Crystal, Method, Remark, Reaction energy at infinite separation of the adsorbed species [eV]
the reaction CH2C(CH2)CH2O* → CH2C(CH2)CHO* + H* on Ru(10-11), RPBE//rev-vdW-DF2, not checked against measurements, -0.46
"H-transfer step from adsorbed CH2N to the Mo(321) surface, CH2N* → HCN* + H*", rev-vdW-DF2, not checked against measurements, -0.39